Simulation summary

At the PET-OMat-S (machine-learned potential) level, a ruthenium atom occupying an antimony lattice site (RuSb) in a sheet of AgSbGa₂S₅ (1 of 4 replaced) shows a substitution energy of -0.48 eV.
According to PET-MAD-S 1.6 (machine-learned potential), a barium atom occupying a cesium lattice site (BaCs) in CsK₂Au₃Sb₂ (R3̄m, no. 166) (1 of 4 replaced) has a substitution energy of -0.66 eV.